We ran PET-MAD-S 1.6 (machine-learned potential) on Ba₃Sr₃BiSb₂Cl₃ (No. 8) and found that its bulk modulus B0 is 22 GPa.
When In substituting for Si in orthorhombic BeSiN2 (Pna21) (1 in 8) is calculated with r²SCAN, the substitution energy is 6.72 eV.
When Pb₃S₂Se (No. 11) is calculated with r²SCAN, the volume per atom is 27.6 Å^3/atom.
We ran HSE on a neutral As-on-Nb antisite (site 2 of 2) in Nb4AlC2As (P-6m2) (32-atom cell, from the pure elements) (remark: doubtful: it includes the strain energy of another functional's geometry) and found that its formation enthalpy is 4.45 eV.